First-principles data

formula & symmetry & system & method & computed bandgap energy [eV] \\
\hline
Ba3CaMg2 & P4/mmm & - & PBEsol & 0.0 \\
AlBP2 & R3m & uniaxial [0001] strain of +1% & HSE06 & 1.3 \\
Na5PS & P4/mmm & - & PBEsol+D3 & 0.7 \\
ScIn6GaN8 & P3m1 & - & HSE06 & 1.2 \\